{"formula": "a-InGaZnO₄ at a low density of 5.53 g/cm³", "case": "O atom (neighbours Ga at 1.83 Å (which has 4 O), Zn at 1.96 Å (4 O), In at 2.06 Å (5 O)), defect-free, quenched sample 4, 1 eV broadening, energy scale calibrated to ZnO's measured peak", "xc": "LAK with a full core hole on r²SCAN geometries", "remark": "not checked against measurements; a learned potential made the glass", "O K-edge absorption cross section at the 1st of 2 peaks [Mb]": 0.97, "absolute height of the 2nd of 2 peaks in the oxygen K-edge absorption spectrum [Mb]": 0.56}
{"formula": "gaseous GeOCl2", "case": "name: dichlorooxogermanium", "xc": "ωB97M-V//ωB97X-D3(BJ)", "ionisation energy (vertical) [eV]": 10.81}
{"formula": "Σ5 (210)[001] symmetric tilt grain boundary in θ-CuAl2", "xc": "GGA-PBEsol", "remark": "not checked against measurements", "work of separation into two free surfaces [J/m^2]": 2.35}
{"formula": "clean copper (111) surface", "case": "reaction pyrrole → C4H4N* + H* (by C-H scission), 0.88 nm² cell", "xc": "optB88-vdW//r²SCAN+rVV10", "remark": "not checked against measurements", "reaction energy from the separated reactants to the adsorbed products, with the surface annealed [eV]": 0.00}
{"formula": "V_N defect in the interface region of Al₂O₃ on GaN(0001)", "case": "1.5 Å into the GaN from interface 1, the Ga face, (0001), of GaN against Al2O3, at a site bonded to 4 Ga", "xc": "HSE", "remark": "one site in one model", "total spin magnetisation in charge state -1 [μ_B]": 0.00, "d_min(Ga–Ga) across the vacancy, q = -1 [Å]": 2.62}
{"formula": "gaseous H2", "case": "name: hydrogen", "xc": "binary-encounter-Bethe (BEB) theory on Hartree-Fock orbitals with an ωB97M-V threshold", "remark": "not checked against measurements", "k_ion (Maxwellian electrons, kBT = 2 eV) [m³/s]": 2.5e-18, "k_ion (Maxwellian electrons, kBT = 3 eV) [m³/s]": 5.2e-17, "k_ion (Maxwellian electrons, kBT = 5 eV) [m³/s]": 6.4e-16, "k_ion (Maxwellian electrons, kBT = 10 eV) [m³/s]": 5e-15}
{"formula": "In–O bond cleavage in the In silicate cluster model [In(OH)₃-OSi(OH)₃]⁻ by HF₂⁻ in aqueous solution", "case": "3 further explicit waters, etchant at 1 mol/L, a path on which the metal first binds the new group", "xc": "PBE0-D3(BJ)/SMD//B3LYP-D4", "remark": "this method missed its lab check; continuum solvation is poor at so high a charge; the metal has fewer neighbors than in many solids, so may react far more easily than its film; the metal may hold too few waters; ωB97M-V's barriers on metals are below measured ones; forms with a further bridge, which can be much lower, were left out", "Gibbs energy of activation at 25 °C taken as the largest increase from the reactants or any preceding minimum [kJ/mol]": 17.9, "log₁₀(k_TST/s⁻¹) per bond (25 °C, [etchant] = 1 M)": 9.7}
{"formula": "OH-terminated m-ZrO₂(1̄11) (4.5 bridging OH nm⁻²)", "case": "surface Zr atom (bonded to 6 O, and to Cl of the adsorbate; 1.7 Å below the adsorbate-free surface's top heavy atom) beside reacted Cl2 (split into Cl (on Zr) and ClHO (with OH from the slab, on Zr)), coverage 0.75 per nm²", "xc": "HSE06 ΔSCF on r²SCAN+rVV10 geometries", "remark": "its lab check passed, but had no case like this; other products may be lower; less sure for a transition metal in a compound", "Zr 3d5/2 binding energy shift relative to the substrate peak [eV]": 0.05}
{"formula": "α-cristobalite SiO₂(101) surface with 4.9 single silanol groups per nm²", "case": "Si atom (in C6H16NSi; bonded to N and 2 C, and to O of the surface) of the adsorbed product of the step O-H* + SiMe3(NEt2) → O-SiMe2(NEt2)* + CH4, coverage 0.61 per nm²", "xc": "HSE06 ΔSCF on r²SCAN+rVV10 geometries", "remark": "not checked against measurements; the product may have lower forms", "core-level Si 2p3/2 binding-energy shift (relative to Si bonded to N and 3 C in gaseous SiMe3(NEt2)) [eV]": 1.18}
{"formula": "parallel bilayer of SnS2 on ZrS2 in AbC CaB stacking", "case": "sites lettered from the bottom, anions in capitals, strained to a common lattice", "xc": "r²SCAN+rVV10", "remark": "not checked against measurements", "total energy relative to the AbC AbC-stacked bilayer [meV per unit cell]": 74.42, "interlayer separation measured between the facing planes of atoms [Å]": 3.647, "out-of-plane potential difference (top minus bottom, in vacuum) [mV]": 101.8}
{"formula": "interstitial H at the coherent interface of C54 TiSi2(001) with O-terminated α-quartz SiO2(0001)", "case": "one solute atom per 0.59 nm², matched at 1:1 surface cells, rotated by 0.1°, SiO2 strained by -2.9% and -3.4%, with a the shortest axis and c the longest", "xc": "r²SCAN", "remark": "not checked against measurements; an idealized interface, with no sites tried inside the SiO2; the host has moments that may be an artifact; the conductor would break within itself first; the fracture surfaces are metastable; the bare oxygen-rich face may have a lower form", "interstitial-solute segregation energy to the TiSi₂ fracture surface from bulk TiSi₂ (negative for favorable segregation) [eV]": -1.11}
{"formula": "antipolar o-Hf₀.₅Zr₀.₅O₂ (Pbca) containing 3.12% La and 3.12% Ga on a cation basis plus compensating V_O on 1.56% of the O sublattice", "case": "stress-free, one quasi-random Hf15Zr15LaGaO63 cell", "xc": "GGA-PBEsol", "remark": "not checked against measurements", "calculated Eg (counting any defect levels) [eV]": 3.8}
{"formula": "pristine NiAl(110)", "case": "surface Al atom (bonded to 6 Ni and 4 Al, and to O of the adsorbate; 0.1 Å above the adsorbate-free surface's top heavy atom; one of 2 alike) beside adsorbed atomic O, coverage 1.08 per nm²", "xc": "r²SCAN ΔSCF on r²SCAN+rVV10 geometries", "remark": "its lab check passed, but had no case like this", "Al 2p3/2 binding energy shift relative to the substrate peak [eV]": 0.32, "initial-state contribution to the substrate-referenced aluminum 2p3/2 binding-energy shift [eV]": 0.33, "final-state (screening) contribution to the Al 2p3/2 binding energy shift from the substrate line [eV]": -0.01}
{"formula": "Σ61 (11 1 0)[001] symmetric tilt grain boundary in bcc Mo", "xc": "PBEsol + Landauer transport", "remark": "the same calculation in r2SCAN missed its lab check", "Sharvin-corrected specific resistance [fΩ m²]": 0.306, "1 − T̄ (T̄ = mean electron transmission probability) [%]": 28.1, "G/A (Landauer) [×10¹⁵ S/m²]": 0.9162}
{"formula": "monoclinic CuAl(110) surface", "sg": "C2/m", "case": "outer planes as cut: Cu/Al/Al/Al at depths of 0.0/0.5/0.9/1.4 Å, axes: 12.1 × 4.1 × 6.9 Å", "xc": "r²SCAN+rVV10//rev-vdW-DF2", "remark": "not checked against measurements", "surface energy σ (at mid-range chemical potentials) [J/m^2]": 2.0}
{"formula": "first intermediate in the aqueous cleavage of the Hf-O bond of Hf(OH)3-OHf(OH)3 (a cluster model of HfO2) by NH2OH (by its O)", "case": "3 further explicit waters, etchant at 1 mol/L, a path on which the metal first binds the new group; at this point: with the bond whole and a new group other than water on the metal", "xc": "B3LYP-D4/C-PCM", "length of the Hf–O bond to the leaving group [Å]": 2.054}